GaAu₃ (R3)
functional: r²SCAN
remark: doubtful: it includes the strain energy of another functional's geometry
E − E(Immm): 6.25 meV atom⁻¹

Al₃Cu₄ (C2/m)
functional: HISS
remark: doubtful: it includes the strain energy of another functional's geometry
E − E(Immm): 23.18 meV atom⁻¹

RbAlS2 (C2/c)
functional: r2SCAN+D3(BJ)
remark: doubtful: it includes the strain energy of another functional's geometry
E − E(Immm): -21.50 meV atom⁻¹

PdK₂S₂ (Cmc2₁)
functional: HSE06
remark: doubtful: it includes the strain energy of another functional's geometry
E − E(Immm): 14.29 meV atom⁻¹

SnPb₂S₃ (Pmmn)
functional: WC
remark: doubtful: it includes the strain energy of another functional's geometry
E − E(Immm): 1.64 meV atom⁻¹

CuSi (P63/mmc)
functional: RPA@r2SCAN
E − E(Immm): 408.1 meV atom⁻¹

Ti3Ru (Fm-3m)
functional: vdW-DF
remark: doubtful: it includes the strain energy of another functional's geometry
E − E(Immm): 102.1 meV atom⁻¹

W₇Ta (Cmmm)
functional: LAK
remark: doubtful: it includes the strain energy of another functional's geometry
E − E(Immm): 3.38 meV atom⁻¹